{"formula": "brannerite-type MgV2O6", "xc": "r2SCAN+rVV10", "total (electronic + ionic) dielectric constant": 17}
{"formula": "LuMoN3", "sg": "Pna21", "xc": "r2SCAN+rVV10", "total (electronic + ionic) dielectric constant": 42}
{"formula": "TbSiBO5", "sg": "P2_1/c, No. 14", "xc": "r²SCAN", "total (electronic + ionic) dielectric constant": 9}
{"formula": "Li3TlCl6", "sg": "C2, No. 5", "xc": "r2SCAN+rVV10", "total (electronic + ionic) dielectric constant": 11}
{"formula": "Zr2O3(C4O4)", "sg": "Cmmm, No. 65", "xc": "r2SCAN+rVV10", "total (electronic + ionic) dielectric constant": 10}
{"formula": "ScTeCl", "sg": "P4_2/mmc, No. 131", "xc": "r2SCAN+rVV10", "total (electronic + ionic) dielectric constant": 15}
{"formula": "Ba2CaBr3Cl3", "sg": "P-62m, No. 189", "xc": "r2SCAN+rVV10", "total (electronic + ionic) dielectric constant": 11}
{"formula": "Na2Pd(CN)4", "sg": "I-4", "xc": "HSE", "total (electronic + ionic) dielectric constant": 4}
{"formula": "NaAuF4", "sg": "P4/mbm, No. 127", "xc": "r²SCAN", "total (electronic + ionic) dielectric constant": 5}
{"formula": "NaLiSO4", "sg": "I-4, No. 82", "xc": "r²SCAN", "total (electronic + ionic) dielectric constant": 4}
{"formula": "PdSi3P4", "sg": "I-42m, No. 121", "xc": "r2SCAN+rVV10", "total (electronic + ionic) dielectric constant": 20}
{"formula": "CsZnTaTe4", "sg": "I-4", "xc": "r²SCAN", "total (electronic + ionic) dielectric constant": 10}